Computed values

Nb4N3 in I4/mmm, Ru in solid solution, chemical potentials bounded by the elemental phases or spontaneous vacancy formation, competing compounds not considered | RPBE on r2SCAN geometries (remark: the same calculation in r2SCAN missed its lab check) | activation energy for Nb-vacancy-mediated diffusion at equilibrium under Nb-rich conditions, referenced to the most stable site 4.30 eV | equilibrium activation energy Q for diffusion via Nb vacancies in the N-rich limit, measured from its lowest-energy site 2.93 eV
NbN in P-6m2, Mo in solid solution, chemical potentials bounded by the elemental phases or spontaneous vacancy formation, competing compounds not considered | PBEsol on r2SCAN geometries (remark: the same calculation in r2SCAN missed its lab check) | activation energy for Nb-vacancy-mediated diffusion at equilibrium under Nb-rich conditions, referenced to the most stable site 6.88 eV | equilibrium activation energy Q for diffusion via Nb vacancies in the N-rich limit, measured from its lowest-energy site 4.22 eV